First-principles data

CCSD(T)//ωB97X-D3(BJ) run on gas-phase dissociative ionization e⁻ + SiMe2(NHSiMe3) → SiMe(NHSiMe3) + CH3⁺ + 2 e⁻ (remark: not checked against measurements) finished: reaction threshold energy from thermochemistry at 0 K = 11.90 eV
PBE0-D3(BJ)//ωB97X-D3(BJ) run on gas-phase ion-pair formation e⁻ + Rh(C5Me5)(CO)2 → Rh(C5Me5)(CO)⁻ + CO⁺ + e⁻ (remark: not checked against measurements) finished: reaction threshold energy from thermochemistry at 0 K = 15.15 eV
r²SCAN-D4//ωB97X-D3(BJ) run on dissociative electron attachment to gas-phase SbO2(OH) forming OH⁻ and SbO2 (remark: not checked against measurements) finished: reaction threshold energy from thermochemistry at 0 K = 1.10 eV
B2GP-PLYP-D3(BJ)//ωB97X-D3(BJ) run on the gas-phase dissociative ionization e⁻ + ReO(NH2) → Re(NH2)⁺ + O + 2 e⁻ (remark: not checked against measurements) finished: reaction threshold energy from thermochemistry at 0 K = 14.16 eV
ωB97M-V//ωB97X-D3(BJ) run on gas-phase dissociative electron attachment e⁻ + MoCl2(OMe) → MoCl(OMe) + Cl⁻ (remark: not checked against measurements) finished: reaction threshold energy from thermochemistry at 0 K = 0.64 eV
ωB97M-V//ωB97X-D3(BJ) run on gas-phase dissociative electron attachment e⁻ + Mo(C4H6)(CO)2 → Mo(CO)2⁻ + 1,3-C4H6, ligand: butadiene (remark: not checked against measurements) finished: reaction threshold energy from thermochemistry at 0 K = 1.88 eV
PBE0-D3(BJ)//ωB97X-D3(BJ) run on the gas-phase dissociative ionization e⁻ + H3PO3 → HOPHO2⁺ (rearranged) + H + 2 e⁻, parent molecule: phosphonic acid (remark: not checked against measurements) finished: reaction threshold energy from thermochemistry at 0 K = 11.92 eV
B2GP-PLYP-D3(BJ)//ωB97X-D3(BJ) run on the gas-phase dissociative electron attachment e⁻ + HfOBr2 → HfBr2 + O⁻ (remark: not checked against measurements) finished: reaction threshold energy from thermochemistry at 0 K = 6.05 eV
r²SCAN-D4//ωB97X-D3(BJ) run on gas-phase dissociative ionization e⁻ + disilazane → NSi2H6 + H⁺ + 2 e⁻ (remark: not checked against measurements) finished: reaction threshold energy from thermochemistry at 0 K = 18.03 eV
B2GP-PLYP-D3(BJ)//ωB97X-D3(BJ) run on gas-phase dissociative ionization e⁻ + LaH(OMe)2 → La(OMe)2⁺ + H + 2 e⁻ (remark: not checked against measurements) finished: reaction threshold energy from thermochemistry at 0 K = 7.45 eV
CCSD(T)//ωB97X-D3(BJ) run on gas-phase ion-pair formation e⁻ + SiEt(NMe2) → SiEt⁺ + NMe2⁻ + e⁻ (remark: not checked against measurements) finished: reaction threshold energy from thermochemistry at 0 K = 10.37 eV
PBE0-D3(BJ)//ωB97X-D3(BJ) run on e + LaO(OH) → O + La(OH)+ + 2e (dissociative ionization, gas phase) (remark: not checked against measurements) finished: reaction threshold energy from thermochemistry at 0 K = 12.39 eV
ωB97M-V//ωB97X-D3(BJ) run on electron-induced dipolar dissociation of gaseous GaCl2I into Cl⁻ and GaClI⁺ (remark: not checked against measurements) finished: reaction threshold energy from thermochemistry at 0 K = 8.17 eV
ωB97M-V//ωB97X-D3(BJ) run on the gas-phase dissociative ionization e⁻ + MoO2(OEt) → MoO2⁺ + OEt + 2 e⁻ (remark: not checked against measurements; a structure keeps a stray imaginary mode) finished: reaction threshold energy from thermochemistry at 0 K = 13.02 eV
r²SCAN-D4//ωB97X-D3(BJ) run on gas-phase DEA reaction ZnBrI + e⁻ → ZnBr + I⁻ (remark: not checked against measurements) finished: reaction threshold energy from thermochemistry at 0 K = 0.20 eV
ωB97M-V//ωB97X-D3(BJ) run on gas-phase dissociative electron attachment e⁻ + ZrCl3(OPh) → ZrCl2(OPh) + Cl⁻ (remark: not checked against measurements) finished: reaction threshold energy from thermochemistry at 0 K = 1.37 eV
r²SCAN-D4//ωB97X-D3(BJ) run on gas-phase dissociative ionization e⁻ + GaCl(NMe2)2 → Ga(NMe2)2⁺ + Cl + 2 e⁻ (remark: not checked against measurements) finished: reaction threshold energy from thermochemistry at 0 K = 10.77 eV
PBE0-D3(BJ)//ωB97X-D3(BJ) run on gas-phase EI fragmentation pathway Ni(PF3)4 + e⁻ → [Ni(PF3)3]⁺ + PF3 + 2e⁻ (remark: not checked against measurements; the double hybrid and the other functionals disagree) finished: reaction threshold energy from thermochemistry at 0 K = 9.33 eV
B2GP-PLYP-D3(BJ)//ωB97X-D3(BJ) run on gas-phase dissociative electron attachment e⁻ + WO2(OMe)2 → WO2(OMe)⁻ + OCH3 (remark: not checked against measurements) finished: reaction threshold energy from thermochemistry at 0 K = 2.76 eV
B2GP-PLYP-D3(BJ)//ωB97X-D3(BJ) run on dissociative electron attachment to gas-phase HNiPr2 forming CH3⁻ and CH3CHNHCH(CH3)2, parent molecule: diisopropylamine (remark: not checked against measurements) finished: reaction threshold energy from thermochemistry at 0 K = 3.35 eV
ωB97M-V//ωB97X-D3(BJ) run on the gas-phase dissociative electron attachment e⁻ + GeCl2(PMe3) → GeCl(PMe3)⁻ + Cl (remark: not checked against measurements) finished: reaction threshold energy from thermochemistry at 0 K = 3.51 eV
r²SCAN-D4//ωB97X-D3(BJ) run on gas-phase dissociative ionization e⁻ + dmae → (CH3)2NCH2CHO + H⁺ + 2 e⁻, parent molecule: 2-dimethylaminoethoxyl radical (remark: not checked against measurements) finished: reaction threshold energy from thermochemistry at 0 K = 14.73 eV
PBE0-D3(BJ)//ωB97X-D3(BJ) run on the gas-phase ion-pair formation e⁻ + InMe(NH2) → InMe⁺ + NH2⁻ + e⁻ (remark: not checked against measurements) finished: reaction threshold energy from thermochemistry at 0 K = 8.37 eV
B2GP-PLYP-D3(BJ)//ωB97X-D3(BJ) run on gas-phase dissociative ionization e⁻ + Ge(OH)(hfac) → Ge(OH)⁺ + hfac + 2 e⁻, hfac: hexafluoroacetylacetonato (remark: not checked against measurements) finished: reaction threshold energy from thermochemistry at 0 K = 11.24 eV